{"compound": "Cu2Co2TiSnSe8", "space_group": "C2/m, monoclinic", "method": "r²SCAN", "remark": "doubtful: the cell and its end members may not have kept one structure", "energy of mixing from CuCoSnSe4 and CuCoTiSe4 in the Imma structure [meV/atom]": 9.944}